With rev-vdW-DF2, we obtain for the surface reaction *HF → *F + *H on the Mo(110) surface already carrying 7.1 fluorine atoms per nm² (in-plane cell area 1.12 nm²) (remark: this method missed its lab check on clean surfaces' barriers; the layer rearranges into a higher form than its reference, and a lower one may exist) a reverse activation barrier from the separately adsorbed products of 1.63 eV. With rev-vdW-DF2, we obtain for the reaction HCOOH* → CHOH* + O* on Ru(0001) precovered with 1.3 (EtCp) per nm² (1.59 nm² cell) (remark: this method missed its lab check on clean surfaces' barriers; an adsorbed state may be short-lived) a reverse activation barrier from the separately adsorbed products of 1.20 eV.